DFT results

SiMe3Cl adsorbed on bare bixbyite Y2O3(111), coverage 0.52 per nm², reacted: split into SiC3H9 (on O and Y) and Cl (on Y), 1 Si-Cl bond opened | rev-vdW-DF2//r2SCAN+rVV10 (remark: not checked against measurements; other products may be lower) | reactive chemisorption energy, gas-phase reference (negative = exothermic) -3.35 eV
Ge-doped m-ZrO2 (P21/c), 6.25 cat% Ge, polar-phase (111) in-plane lattice, ε_∥ = +3%, this phase in its lowest-energy epitaxial orientation, single quasirandom Zr30Ge2O64 supercell | DFT (LDA) (remark: not checked against measurements) | pseudocubic short-axis length 4.941 angstrom | median of the three pseudocubic lattice parameters 5.122 angstrom | longest pseudocubic lattice constant 5.287 angstrom
Ni diffusion along the Σ5(210)[001] STGB in fcc Ag | DFT-r2SCAN (remark: this method missed its lab check; may depend on the cell's width) | E_m(Ni_i) along [001], interstitial or interstitialcy 0.74 eV | E_m(Ni_i) along [1-20], interstitial or interstitialcy 0.81 eV
polar orthorhombic (Pca21) Hf0.5Zr0.5O2 with Y on 12.5% of the cation sites, Ce on 6.25% of the cation sites and compensating vacancies on 3.12% of the O sites, stress-free, one quasi-random Hf13Zr13Y4Ce2O62 cell, single domain, axis 1 the long one and 3 along the polarization as counted from fluorite | r2SCAN+rVV10 (remark: not checked against measurements; the polar phase is strongly distorted; a more distorted form of the stress-free polar phase is lower) | second-order elastic constant C44 72 GPa | second-order elastic constant C55 65 GPa | second-order elastic constant C66 83 GPa